Relaxed structures from a DFT study of these cases:
- bis(ethylbenzene)molybdenum adsorbed on TiN(111), with a full layer of O in the places of the next N, and H on one O in three
- the reaction Mo(PhEt)2 → MoC8H10(H)* + C8H10* (addition of the surface's O-H to its PhEt ligand and its Mo, with what it took from the surface in brackets, in which further bonds part too; Mo(PhEt)2 = bis(ethylbenzene)molybdenum) on TiN(111), with a full layer of O in the places of the next N, and H on one O in three
- the reaction Mo(PhEt)2 → Mo(PhEt)* + PhEt (Mo(PhEt)2 = bis(ethylbenzene)molybdenum) on TiN(111), with a full layer of O in the places of the next N, and H on one O in three

They can include metastable forms and reference structures, such as a clean host or a free molecule. Learned potentials proposed many of the starting structures, and made any amorphous part.

A slab (C16H27MoN63O42Ti84), relaxed in r2SCAN+rVV10 with the first 84 atoms held:
233
Lattice="13.6884 0 0 -6.8442 11.8545 0 0 0 32.5" pbc="T T F"
O 4.563 0 6
O 1.63 0.564 6
O 12.385 1.129 6
O 9.452 1.694 6
O 6.518 2.258 6
O 3.585 2.822 6
O 0.652 3.387 6
O -2.281 3.952 6
O 8.474 4.516 6
O 5.541 5.08 6
O 2.607 5.645 6
O -0.326 6.21 6
O -3.259 6.774 6
O 7.496 7.338 6
O 4.563 7.903 6
O 1.63 8.468 6
O -1.304 9.032 6
O -4.237 9.596 6
O 6.518 10.161 6
O 3.585 10.726 6
O 0.652 11.29 6
Ti 9.126 0 6.95
Ti 6.192 0.564 6.95
Ti 3.259 1.129 6.95
Ti 0.326 1.694 6.95
Ti 11.081 2.258 6.95
Ti 8.148 2.822 6.95
Ti 5.215 3.387 6.95
Ti 2.281 3.952 6.95
Ti -0.652 4.516 6.95
Ti 10.103 5.08 6.95
Ti 7.17 5.645 6.95
Ti 4.237 6.21 6.95
Ti 1.304 6.774 6.95
Ti -1.63 7.338 6.95
Ti -4.563 7.903 6.95
Ti 6.192 8.468 6.95
Ti 3.259 9.032 6.95
Ti 0.326 9.596 6.95
Ti -2.607 10.161 6.95
Ti -5.541 10.726 6.95
Ti 5.215 11.29 6.95
N 0 0 8.17
N 10.755 0.564 8.17
N 7.822 1.129 8.17
N 4.889 1.694 8.17
N 1.956 2.258 8.17
N -0.978 2.822 8.17
N 9.778 3.387 8.17
N 6.844 3.952 8.17
N 3.911 4.516 8.17
N 0.978 5.08 8.17
N -1.956 5.645 8.17
N 8.8 6.21 8.17
N 5.866 6.774 8.17
N 2.933 7.338 8.17
N 0 7.903 8.17
N -2.933 8.468 8.17
N 7.822 9.032 8.17
N 4.889 9.596 8.17
N 1.956 10.161 8.17
N -0.978 10.726 8.17
N -3.911 11.29 8.17
Ti 4.563 0 9.389
Ti 1.63 0.564 9.389
Ti 12.385 1.129 9.389
Ti 9.452 1.694 9.389
Ti 6.518 2.258 9.389
Ti 3.585 2.822 9.389
Ti 0.652 3.387 9.389
Ti -2.281 3.952 9.389
Ti 8.474 4.516 9.389
Ti 5.541 5.08 9.389
Ti 2.607 5.645 9.389
Ti -0.326 6.21 9.389
Ti -3.259 6.774 9.389
Ti 7.496 7.338 9.389
Ti 4.563 7.903 9.389
Ti 1.63 8.468 9.389
Ti -1.304 9.032 9.389
Ti -4.237 9.596 9.389
Ti 6.518 10.161 9.389
Ti 3.585 10.726 9.389
Ti 0.652 11.29 9.389
N 9.122 0.003 10.612
N 6.195 0.566 10.613
N 3.259 1.126 10.613
N 0.324 1.697 10.612
N 11.085 2.26 10.612
N 8.146 2.819 10.612
N 5.211 3.391 10.613
N 2.285 3.954 10.613
N -0.652 4.513 10.613
N 10.1 5.084 10.612
N 7.173 5.647 10.612
N 4.236 6.206 10.613
N 1.301 6.778 10.613
N -1.625 7.341 10.612
N 9.125 7.9 10.612
N 6.189 8.471 10.613
N 3.262 9.034 10.613
N 0.325 9.593 10.613
N -2.611 10.164 10.613
N -5.536 10.727 10.612
N 5.214 11.286 10.612
Ti 0 0.001 11.833
Ti 10.754 0.565 11.833
Ti 4.889 1.695 11.837
Ti 1.956 2.259 11.835
Ti -0.976 2.824 11.85
Ti 9.778 3.388 11.831
Ti 6.843 3.954 11.834
Ti 0.977 5.082 11.835
Ti -1.956 5.647 11.835
Ti 5.866 6.774 11.836
Ti 2.934 7.34 11.836
Ti -2.934 8.467 11.835
Ti 7.822 9.033 11.833
Ti 1.955 10.162 11.836
Ti -0.978 10.727 11.835
Ti -3.91 11.293 11.85
Ti 7.821 1.13 11.851
Ti 3.91 4.517 11.852
Ti 8.799 6.21 11.851
Ti 0 7.905 11.852
Ti 4.888 9.598 11.851
N 1.64 0.557 13.068
N 12.388 1.141 13.064
N 9.441 1.688 13.063
N 6.526 2.25 13.067
N 3.588 2.836 13.069
N 0.64 3.384 13.068
N -2.272 3.947 13.065
N 8.475 4.53 13.064
N 5.531 5.078 13.071
N 2.617 5.638 13.07
N -0.323 6.222 13.068
N -3.27 6.771 13.065
N 7.504 7.33 13.065
N 4.564 7.916 13.067
N 1.618 8.464 13.07
N -1.295 9.026 13.068
N -4.236 9.608 13.066
N 6.507 10.159 13.065
N 3.594 10.719 13.069
N 0.654 11.303 13.07
N -2.293 11.851 13.069
Ti 0.388 1.643 14.249
Ti 11.007 2.233 14.239
Ti 8.162 2.899 14.235
Ti 2.204 3.926 14.249
Ti 10.16 5.04 14.244
Ti -1.704 7.313 14.245
Ti -4.551 7.972 14.244
Ti 6.251 8.418 14.24
Ti -2.548 10.109 14.247
Ti -5.618 10.7 14.248
Ti 5.23 11.373 14.248
Ti 6.115 0.539 14.252
Ti 3.275 1.211 14.251
Ti 5.279 3.336 14.25
Ti -0.637 4.598 14.252
Ti 7.1 5.624 14.256
Ti 4.255 6.292 14.251
Ti 1.366 6.722 14.252
Ti 3.181 9.007 14.251
Ti 0.341 9.678 14.252
Ti 2.344 11.804 14.251
O 0 0.001 15.27
O 10.757 0.569 15.271
O 4.89 1.696 15.273
O 1.955 2.259 15.272
O 9.784 3.384 15.259
O 6.851 3.951 15.274
O 0.977 5.082 15.273
O -1.958 5.645 15.276
O 5.87 6.78 15.276
O 2.935 7.34 15.273
O -2.937 8.469 15.269
O 7.823 9.034 15.264
O 1.956 10.163 15.272
O -0.981 10.723 15.274
O 7.823 1.134 15.384
O -0.98 2.822 15.374
O 3.911 4.518 15.384
O 8.797 6.208 15.396
O 0 7.903 15.378
O 4.891 9.6 15.383
O -3.913 11.289 15.383
H 7.822 1.146 16.346
H -1.002 2.789 16.337
H 3.89 4.52 16.346
H -0.023 7.897 16.341
H 4.888 9.613 16.345
H -3.924 11.293 16.346
H 8.775 6.182 16.373
H 8.97 4.091 17.033
H 7.225 7.969 17.259
H -3.98 8.071 17.307
H -2.364 4.584 17.583
H -1.778 8.645 17.555
H 11.089 2.108 17.748
H 6.599 4.243 17.745
H -1.852 6.894 17.735
C 8.731 4.209 18.082
C -1.571 7.821 18.241
C 7.74 7.937 18.211
C -4.528 7.983 18.239
H -0.964 2.57 18.287
H -0.495 7.795 18.438
C 11.655 2.656 18.507
C 7.378 4.261 18.497
C 11.218 4.123 18.57
C 9.792 4.251 19.026
H -1.82 4.674 19.256
Mo 8.45 6.093 19.374
H 5.927 7.804 19.399
C 7.009 7.854 19.419
H 11.493 2.154 19.464
C -3.822 7.915 19.466
C -2.318 7.992 19.556
C 7.069 4.357 19.873
H -2.056 8.964 19.993
H 6.037 4.42 20.199
H -1.984 7.24 20.278
C 9.469 4.343 20.403
C 7.701 7.806 20.653
C 9.117 7.818 20.672
C 8.116 4.398 20.828
H 10.266 4.388 21.138
H 7.15 7.718 21.582
H -4.045 7.75 21.618
H 7.883 4.489 21.882

A slab (C16H27MoN63O42Ti84), relaxed in r2SCAN+rVV10 with the first 84 atoms held:
233
Lattice="13.6884 0 0 -6.8442 11.8545 0 0 0 32.5" pbc="T T F"
O 4.563 0 6
O 1.63 0.564 6
O 12.385 1.129 6
O 9.452 1.694 6
O 6.518 2.258 6
O 3.585 2.822 6
O 0.652 3.387 6
O -2.281 3.952 6
O 8.474 4.516 6
O 5.541 5.08 6
O 2.607 5.645 6
O -0.326 6.21 6
O -3.259 6.774 6
O 7.496 7.338 6
O 4.563 7.903 6
O 1.63 8.468 6
O -1.304 9.032 6
O -4.237 9.596 6
O 6.518 10.161 6
O 3.585 10.726 6
O 0.652 11.29 6
Ti 9.126 0 6.95
Ti 6.192 0.564 6.95
Ti 3.259 1.129 6.95
Ti 0.326 1.694 6.95
Ti 11.081 2.258 6.95
Ti 8.148 2.822 6.95
Ti 5.215 3.387 6.95
Ti 2.281 3.952 6.95
Ti -0.652 4.516 6.95
Ti 10.103 5.08 6.95
Ti 7.17 5.645 6.95
Ti 4.237 6.21 6.95
Ti 1.304 6.774 6.95
Ti -1.63 7.338 6.95
Ti -4.563 7.903 6.95
Ti 6.192 8.468 6.95
Ti 3.259 9.032 6.95
Ti 0.326 9.596 6.95
Ti -2.607 10.161 6.95
Ti -5.541 10.726 6.95
Ti 5.215 11.29 6.95
N 0 0 8.17
N 10.755 0.564 8.17
N 7.822 1.129 8.17
N 4.889 1.694 8.17
N 1.956 2.258 8.17
N -0.978 2.822 8.17
N 9.778 3.387 8.17
N 6.844 3.952 8.17
N 3.911 4.516 8.17
N 0.978 5.08 8.17
N -1.956 5.645 8.17
N 8.8 6.21 8.17
N 5.866 6.774 8.17
N 2.933 7.338 8.17
N 0 7.903 8.17
N -2.933 8.468 8.17
N 7.822 9.032 8.17
N 4.889 9.596 8.17
N 1.956 10.161 8.17
N -0.978 10.726 8.17
N -3.911 11.29 8.17
Ti 4.563 0 9.389
Ti 1.63 0.564 9.389
Ti 12.385 1.129 9.389
Ti 9.452 1.694 9.389
Ti 6.518 2.258 9.389
Ti 3.585 2.822 9.389
Ti 0.652 3.387 9.389
Ti -2.281 3.952 9.389
Ti 8.474 4.516 9.389
Ti 5.541 5.08 9.389
Ti 2.607 5.645 9.389
Ti -0.326 6.21 9.389
Ti -3.259 6.774 9.389
Ti 7.496 7.338 9.389
Ti 4.563 7.903 9.389
Ti 1.63 8.468 9.389
Ti -1.304 9.032 9.389
Ti -4.237 9.596 9.389
Ti 6.518 10.161 9.389
Ti 3.585 10.726 9.389
Ti 0.652 11.29 9.389
N 9.122 0.004 10.613
N 6.196 0.567 10.613
N 3.259 1.126 10.613
N 0.322 1.697 10.613
N 11.085 2.26 10.614
N 8.147 2.819 10.613
N 5.212 3.39 10.613
N 2.285 3.953 10.613
N -0.653 4.512 10.612
N 10.1 5.083 10.613
N 7.174 5.647 10.613
N 4.236 6.205 10.612
N 1.3 6.777 10.612
N -1.626 7.34 10.612
N 9.125 7.899 10.612
N 6.189 8.471 10.612
N 3.262 9.034 10.611
N 0.325 9.593 10.613
N -2.61 10.165 10.613
N -5.537 10.728 10.612
N 5.214 11.287 10.612
Ti -0.002 0.002 11.834
Ti 10.755 0.565 11.837
Ti 4.889 1.695 11.835
Ti 1.955 2.258 11.835
Ti 9.777 3.388 11.836
Ti 6.844 3.953 11.836
Ti 0.976 5.081 11.833
Ti -1.955 5.646 11.835
Ti 5.866 6.776 11.835
Ti 2.933 7.339 11.832
Ti -2.933 8.47 11.834
Ti 7.822 9.032 11.832
Ti 1.955 10.162 11.834
Ti -0.977 10.727 11.835
Ti 7.823 1.131 11.853
Ti -0.978 2.825 11.852
Ti 3.911 4.517 11.851
Ti 8.8 6.209 11.851
Ti -0.001 7.904 11.85
Ti 4.889 9.598 11.85
Ti -3.911 11.292 11.851
N 1.639 0.559 13.067
N 12.387 1.14 13.071
N 9.441 1.691 13.07
N 6.527 2.251 13.069
N 3.588 2.835 13.068
N 0.639 3.383 13.068
N -2.273 3.944 13.07
N 8.476 4.53 13.069
N 5.53 5.076 13.068
N 2.615 5.637 13.064
N -0.324 6.223 13.067
N -3.27 6.77 13.067
N 7.503 7.332 13.067
N 4.566 7.914 13.062
N 1.618 8.465 13.065
N -1.294 9.025 13.069
N -4.233 9.609 13.064
N 6.506 10.158 13.065
N 3.594 10.721 13.065
N 0.655 11.303 13.068
N -2.293 11.851 13.069
Ti 6.115 0.539 14.249
Ti 8.164 2.906 14.25
Ti 2.204 3.926 14.248
Ti -0.636 4.598 14.248
Ti 4.253 6.288 14.243
Ti 1.363 6.722 14.244
Ti -4.547 7.982 14.241
Ti 6.243 8.418 14.248
Ti 3.194 9.013 14.233
Ti -5.613 10.703 14.236
Ti 3.274 1.211 14.251
Ti 0.387 1.639 14.251
Ti 11.004 2.231 14.253
Ti 5.276 3.335 14.253
Ti 10.165 5.029 14.251
Ti 7.093 5.621 14.252
Ti -1.707 7.313 14.251
Ti 0.343 9.678 14.25
Ti -2.546 10.109 14.251
Ti 5.226 11.363 14.255
Ti 2.343 11.802 14.25
O 10.756 0.563 15.277
O 4.889 1.694 15.272
O 1.955 2.259 15.272
O 9.778 3.388 15.273
O 6.844 3.953 15.273
O 0.979 5.084 15.272
O -1.955 5.646 15.272
O 5.864 6.777 15.278
O 2.933 7.333 15.262
O -2.935 8.469 15.271
O 7.825 9.03 15.264
O 1.958 10.158 15.272
O -0.976 10.725 15.271
O -6.843 11.851 15.272
O 7.821 1.131 15.384
O -0.976 2.825 15.385
O 3.91 4.519 15.377
O 8.8 6.214 15.379
O 0.003 7.905 15.384
O 4.884 9.598 15.389
O -3.914 11.29 15.384
H 7.809 1.148 16.346
H -0.97 2.851 16.347
H 3.883 4.528 16.34
H 8.819 6.241 16.341
H 0.001 7.911 16.347
H -3.926 11.299 16.346
H 4.867 9.603 16.366
H 6.897 9.84 17.009
H 3.179 8.42 17.052
H 2.285 5.777 17.594
H 7.079 7.431 17.631
H -4.322 8.403 17.585
H 12.817 0.191 17.68
H 4.664 6.499 17.704
H 2.436 10.705 17.694
C 3.196 8.723 18.091
C 6.712 10.051 18.054
H 9.483 6.753 18.217
H 3.243 4.438 18.258
C 2.906 5.465 18.437
C 9.075 7.751 18.411
C 6.213 11.317 18.445
C 2.746 10.012 18.466
C 4.092 6.415 18.635
C 7.553 7.715 18.576
C 7.007 9.046 19.012
C 3.643 7.785 19.058
H 2.275 5.435 19.328
H 7.274 6.958 19.316
H -4.13 8.115 19.321
H 4.77 6.012 19.393
Mo 4.842 9.715 19.363
C 2.718 10.375 19.834
C 6.023 11.605 19.817
H 12.47 0.709 20.127
H 2.388 11.363 20.132
C 3.593 8.156 20.429
C 6.829 9.353 20.388
C 3.129 9.439 20.817
C 6.347 10.625 20.79
H 7.043 8.598 21.136
H 3.932 7.455 21.184
H 6.193 10.835 21.842
H 3.117 9.713 21.864

A slab (C16H27MoN63O42Ti84), relaxed in r2SCAN+rVV10 with the first 84 atoms held:
233
Lattice="13.6884 0 0 -6.8442 11.8545 0 0 0 32.5" pbc="T T F"
O 4.563 0 6
O 1.629 0.565 6
O 12.385 1.129 6
O 9.452 1.694 6
O 6.518 2.258 6
O 3.585 2.823 6
O 0.652 3.387 6
O -2.281 3.952 6
O 8.474 4.516 6
O 5.541 5.081 6
O 2.607 5.645 6
O -0.326 6.21 6
O -3.259 6.774 6
O 7.496 7.339 6
O 4.563 7.903 6
O 1.63 8.467 6
O -1.304 9.032 6
O -4.237 9.597 6
O 6.518 10.161 6
O 3.585 10.726 6
O 0.652 11.29 6
Ti 9.126 0 6.95
Ti 6.192 0.565 6.95
Ti 3.259 1.129 6.95
Ti 0.326 1.694 6.95
Ti 11.081 2.258 6.95
Ti 8.148 2.823 6.95
Ti 5.215 3.387 6.95
Ti 2.281 3.952 6.95
Ti -0.652 4.516 6.95
Ti 10.103 5.081 6.95
Ti 7.17 5.645 6.95
Ti 4.237 6.21 6.95
Ti 1.304 6.774 6.95
Ti -1.63 7.339 6.95
Ti -4.563 7.903 6.95
Ti 6.192 8.467 6.95
Ti 3.259 9.032 6.95
Ti 0.326 9.597 6.95
Ti -2.607 10.161 6.95
Ti -5.541 10.726 6.95
Ti 5.215 11.29 6.95
N 0 0 8.17
N 10.755 0.565 8.17
N 7.822 1.129 8.17
N 4.889 1.694 8.17
N 1.956 2.258 8.17
N -0.978 2.823 8.17
N 9.777 3.387 8.17
N 6.844 3.952 8.17
N 3.911 4.516 8.17
N 0.978 5.081 8.17
N -1.956 5.645 8.17
N 8.8 6.21 8.17
N 5.866 6.774 8.17
N 2.933 7.339 8.17
N 0 7.903 8.17
N -2.933 8.467 8.17
N 7.822 9.032 8.17
N 4.889 9.597 8.17
N 1.956 10.161 8.17
N -0.978 10.726 8.17
N -3.911 11.29 8.17
Ti 4.563 0 9.389
Ti 1.629 0.565 9.389
Ti 12.385 1.129 9.389
Ti 9.452 1.694 9.389
Ti 6.518 2.258 9.389
Ti 3.585 2.823 9.389
Ti 0.652 3.387 9.389
Ti -2.281 3.952 9.389
Ti 8.474 4.516 9.389
Ti 5.541 5.081 9.389
Ti 2.607 5.645 9.389
Ti -0.326 6.21 9.389
Ti -3.259 6.774 9.389
Ti 7.496 7.339 9.389
Ti 4.563 7.903 9.389
Ti 1.63 8.467 9.389
Ti -1.304 9.032 9.389
Ti -4.237 9.597 9.389
Ti 6.518 10.161 9.389
Ti 3.585 10.726 9.389
Ti 0.652 11.29 9.389
N 9.126 0.001 10.617
N 6.197 0.567 10.611
N 3.257 1.124 10.614
N 0.323 1.698 10.615
N 11.088 2.26 10.616
N 8.147 2.819 10.611
N 5.212 3.389 10.61
N 2.287 3.958 10.607
N -0.649 4.522 10.607
N 10.108 5.077 10.607
N 7.175 5.646 10.613
N 4.238 6.208 10.615
N 1.293 6.777 10.61
N -1.628 7.335 10.607
N 9.128 7.897 10.614
N 6.192 8.475 10.613
N 3.26 9.034 10.61
N 0.319 9.591 10.609
N -2.61 10.164 10.616
N -5.54 10.727 10.619
N 5.216 11.287 10.612
Ti -0.001 0.012 11.835
Ti 10.76 0.577 11.822
Ti 4.89 1.694 11.834
Ti 1.962 2.272 11.817
Ti -0.972 2.85 11.826
Ti 9.775 3.385 11.838
Ti 6.844 3.952 11.837
Ti 0.982 5.076 11.84
Ti -1.957 5.646 11.842
Ti 8.816 6.191 11.827
Ti 5.877 6.768 11.816
Ti 2.914 7.333 11.81
Ti -0.014 7.903 11.845
Ti -2.921 8.465 11.825
Ti 7.835 9.019 11.823
Ti 4.883 9.596 11.846
Ti 1.935 10.152 11.814
Ti -0.973 10.73 11.84
Ti -3.902 11.294 11.839
Ti 7.826 1.128 11.853
Ti 3.915 4.518 11.851
N 4.56 7.906 13.045
N 1.637 0.551 13.074
N 12.382 1.122 13.072
N 9.439 1.691 13.064
N 6.529 2.25 13.07
N 3.59 2.839 13.064
N 0.638 3.367 13.069
N -2.268 3.94 13.062
N 8.478 4.53 13.064
N 5.533 5.074 13.058
N 2.616 5.638 13.056
N -0.323 6.229 13.06
N -3.281 6.78 13.069
N 7.495 7.335 13.059
N 1.642 8.472 13.069
N -1.292 9.022 13.065
N -4.244 9.616 13.074
N 6.509 10.164 13.063
N 3.593 10.722 13.061
N 0.653 11.303 13.064
N -2.291 11.852 13.066
Ti 3.275 1.213 14.239
Ti 0.384 1.658 14.246
Ti 11.01 2.231 14.232
Ti 2.208 3.933 14.247
Ti -0.637 4.606 14.242
Ti 10.165 5.025 14.244
Ti 7.097 5.627 14.232
Ti 4.25 6.281 14.217
Ti 1.362 6.726 14.232
Ti -4.553 7.973 14.241
Ti 0.338 9.675 14.243
Ti -2.544 10.104 14.242
Ti 2.334 11.802 14.231
Ti 6.115 0.54 14.253
Ti 8.166 2.905 14.253
Ti 5.28 3.337 14.252
Ti -1.701 7.314 14.252
Ti 6.194 8.466 14.312
Ti 3.245 9.025 14.302
Ti -5.63 10.696 14.306
Ti 5.218 11.281 14.375
O 10.747 0.569 15.259
O 4.888 1.695 15.267
O 1.963 2.269 15.254
O 9.781 3.383 15.268
O 6.844 3.96 15.266
O 0.983 5.087 15.265
O -1.955 5.647 15.267
O 5.867 6.775 15.255
O 2.931 7.336 15.254
O -2.933 8.465 15.26
O 1.951 10.154 15.258
O -0.974 10.726 15.267
O 0.004 0.107 15.372
O 7.825 1.13 15.382
O -0.974 2.852 15.358
O 3.914 4.523 15.379
O 8.804 6.199 15.378
O 0.004 7.902 15.374
O 7.888 8.955 15.38
O 4.792 9.553 15.376
O -3.905 11.294 15.373
H 7.841 1.122 16.344
H -0.905 2.841 16.319
H 3.916 4.54 16.342
H 8.833 6.198 16.34
H 0.048 7.889 16.337
Mo 6.508 10.183 16.341
H -3.94 11.296 16.337
H 4.367 7.52 17.017
H 11.953 1.25 17.089
H 2.801 9.448 17.595
H 6.452 6.394 17.654
H 1.742 7.21 17.664
H 9.85 2.048 17.885
H 2.218 1.006 17.997
C 12.422 0.958 18.038
C 0.162 1.428 18.047
H 0.34 2.502 18.043
C 4.722 7.588 18.038
C 1.214 0.595 18.054
C 5.493 11.295 18.133
H 0.593 8.466 18.209
C -5.792 11.005 18.17
C 5.902 6.948 18.407
C 1.527 7.943 18.445
H -4.929 10.394 18.416
H 4.514 10.893 18.372
C 6.614 10.542 18.535
C 2.674 8.951 18.562
H 9.747 0.513 18.752
C 10.076 1.552 18.834
C 3.965 8.299 18.974
H 6.492 9.55 18.965
C 11.57 1.644 19.127
H 11.862 2.699 19.183
H 2.408 9.721 19.293
H 1.373 7.404 19.382
H 9.483 2.027 19.617
C 6.349 7.014 19.724
H 7.267 6.518 20.017
H 11.808 1.203 20.101
C 4.426 8.36 20.288
C 5.608 7.724 20.661
H 3.859 8.917 21.027
H 5.952 7.789 21.687

A slab (C16H27MoN63O42Ti84), relaxed in r2SCAN+rVV10 with the first 84 atoms held:
233
Lattice="13.6884 0 0 -6.8442 11.8545 0 0 0 32.5" pbc="T T F"
O 4.563 0 6
O 1.63 0.564 6
O 12.385 1.129 6
O 9.452 1.694 6
O 6.518 2.258 6
O 3.585 2.822 6
O 0.652 3.387 6
O -2.281 3.952 6
O 8.474 4.516 6
O 5.541 5.08 6
O 2.607 5.645 6
O -0.326 6.21 6
O -3.259 6.774 6
O 7.496 7.338 6
O 4.563 7.903 6
O 1.63 8.468 6
O -1.304 9.032 6
O -4.237 9.596 6
O 6.518 10.161 6
O 3.585 10.726 6
O 0.652 11.29 6
Ti 9.126 0 6.95
Ti 6.192 0.564 6.95
Ti 3.259 1.129 6.95
Ti 0.326 1.694 6.95
Ti 11.081 2.258 6.95
Ti 8.148 2.822 6.95
Ti 5.215 3.387 6.95
Ti 2.281 3.952 6.95
Ti -0.652 4.516 6.95
Ti 10.103 5.08 6.95
Ti 7.17 5.645 6.95
Ti 4.237 6.21 6.95
Ti 1.304 6.774 6.95
Ti -1.63 7.338 6.95
Ti -4.563 7.903 6.95
Ti 6.192 8.468 6.95
Ti 3.259 9.032 6.95
Ti 0.326 9.596 6.95
Ti -2.607 10.161 6.95
Ti -5.541 10.726 6.95
Ti 5.215 11.29 6.95
N 0 0 8.169
N 10.755 0.564 8.169
N 7.822 1.129 8.169
N 4.889 1.694 8.169
N 1.956 2.258 8.169
N -0.978 2.822 8.169
N 9.778 3.387 8.169
N 6.844 3.952 8.169
N 3.911 4.516 8.169
N 0.978 5.08 8.169
N -1.956 5.645 8.169
N 8.8 6.21 8.169
N 5.866 6.774 8.169
N 2.933 7.338 8.169
N 0 7.903 8.169
N -2.933 8.468 8.169
N 7.822 9.032 8.169
N 4.889 9.596 8.169
N 1.956 10.161 8.169
N -0.978 10.726 8.169
N -3.911 11.29 8.169
Ti 4.563 0 9.389
Ti 1.63 0.564 9.389
Ti 12.385 1.129 9.389
Ti 9.452 1.694 9.389
Ti 6.518 2.258 9.389
Ti 3.585 2.822 9.389
Ti 0.652 3.387 9.389
Ti -2.281 3.952 9.389
Ti 8.474 4.516 9.389
Ti 5.541 5.08 9.389
Ti 2.607 5.645 9.389
Ti -0.326 6.21 9.389
Ti -3.259 6.774 9.389
Ti 7.496 7.338 9.389
Ti 4.563 7.903 9.389
Ti 1.63 8.468 9.389
Ti -1.304 9.032 9.389
Ti -4.237 9.596 9.389
Ti 6.518 10.161 9.389
Ti 3.585 10.726 9.389
Ti 0.652 11.29 9.389
N 9.125 0.002 10.616
N 6.196 0.568 10.61
N 3.259 1.126 10.611
N 0.324 1.7 10.613
N 11.087 2.261 10.614
N 8.146 2.821 10.611
N 5.212 3.391 10.611
N 2.287 3.957 10.61
N -0.649 4.522 10.608
N 10.109 5.076 10.606
N 7.175 5.649 10.616
N 4.239 6.211 10.619
N 1.292 6.774 10.612
N -1.628 7.335 10.607
N 9.126 7.895 10.615
N 6.191 8.473 10.612
N 3.261 9.032 10.612
N 0.32 9.591 10.609
N -2.609 10.164 10.612
N -5.541 10.724 10.617
N 5.214 11.285 10.612
Ti -0.001 0.016 11.818
Ti 10.759 0.58 11.818
Ti 4.891 1.697 11.834
Ti 1.959 2.265 11.826
Ti -0.974 2.846 11.83
Ti 9.775 3.386 11.839
Ti 6.843 3.955 11.837
Ti 0.981 5.07 11.846
Ti -1.958 5.647 11.843
Ti 8.823 6.189 11.825
Ti 5.879 6.774 11.828
Ti 2.907 7.333 11.809
Ti -0.011 7.902 11.842
Ti -2.923 8.466 11.826
Ti 7.83 9.016 11.827
Ti 1.935 10.154 11.815
Ti -0.973 10.73 11.837
Ti -3.902 11.294 11.831
Ti 7.823 1.129 11.85
Ti 3.915 4.523 11.856
Ti 4.885 9.594 11.852
N 1.641 0.553 13.062
N 12.38 1.121 13.066
N 9.439 1.692 13.061
N 6.529 2.252 13.068
N 3.589 2.839 13.066
N 0.638 3.366 13.07
N -2.269 3.938 13.062
N 8.476 4.536 13.066
N 5.532 5.079 13.064
N 2.618 5.641 13.063
N -0.322 6.224 13.061
N -3.28 6.778 13.068
N 7.493 7.346 13.075
N 4.566 7.916 13.067
N 1.64 8.47 13.071
N -1.29 9.021 13.062
N -4.231 9.611 13.058
N 6.505 10.15 13.059
N 3.587 10.725 13.054
N 0.652 11.304 13.062
N -2.293 11.853 13.064
Ti 6.117 0.54 14.246
Ti 3.277 1.214 14.246
Ti 0.382 1.654 14.236
Ti 11.008 2.229 14.234
Ti 8.164 2.907 14.248
Ti -0.639 4.593 14.242
Ti 10.167 5.025 14.244
Ti 7.092 5.635 14.239
Ti 4.253 6.288 14.233
Ti 1.362 6.722 14.239
Ti -1.698 7.311 14.247
Ti -4.542 7.973 14.24
Ti 0.337 9.677 14.241
Ti -2.542 10.106 14.24
Ti -5.61 10.696 14.236
Ti 2.335 11.806 14.229
Ti 5.277 3.342 14.254
Ti 2.21 3.928 14.255
Ti 3.235 9.027 14.311
Ti 5.215 11.288 14.334
Ti 6.202 8.511 14.413
O 0.026 0.057 15.344
O 10.753 0.569 15.258
O 4.889 1.694 15.266
O 1.951 2.251 15.262
O 9.78 3.384 15.266
O 6.846 3.96 15.267
O 0.977 5.085 15.265
O -1.953 5.644 15.27
O 5.869 6.775 15.269
O 2.926 7.34 15.26
O -2.924 8.466 15.262
O 1.946 10.161 15.258
O -0.976 10.727 15.266
O 7.823 1.132 15.378
O -0.981 2.825 15.383
O 3.912 4.521 15.35
O 8.807 6.201 15.378
O -0.001 7.904 15.376
O 7.931 8.994 15.368
O 4.771 9.583 15.358
O -3.909 11.291 15.361
H 7.832 1.123 16.34
H -0.993 2.83 16.345
H 3.95 4.547 16.321
H 8.825 6.186 16.339
H -0.02 7.889 16.34
H -3.976 11.267 16.322
Mo 6.492 10.138 16.423
H -0.249 5.731 17.424
H 1.832 7.15 17.452
H 11.513 0.252 17.713
H 0.183 1.024 17.883
C 5.466 11.431 18
H 4.125 9.737 18.09
H -4.816 11.21 18.129
H 2.46 1.948 18.208
H 0.912 3.851 18.228
C 5.143 10.085 18.238
C -5.865 10.922 18.157
H 4.91 2.32 18.288
C 2.856 2.954 18.283
C 4.228 3.16 18.328
C 1.978 4.034 18.291
C 2.452 5.344 18.341
C 0.057 6.27 18.323
C 1.552 6.553 18.329
C 4.719 4.464 18.373
H 5.788 4.641 18.37
C 3.837 5.539 18.376
H 4.222 6.554 18.374
H -0.513 7.204 18.367
H 8.321 8.83 18.365
C 6.176 9.119 18.435
C 7.525 9.567 18.381
C -0.049 0.136 18.489
H 5.947 8.068 18.546
H -0.243 5.682 19.194
H 1.805 7.172 19.197
H -0.788 2.57 19.637
C -0.045 0.56 19.965
H 11.641 1.397 20.031
H 0.972 0.865 20.236
C 12.668 1.694 20.25
H 6.557 11.54 20.578
H -0.978 2.005 21.295
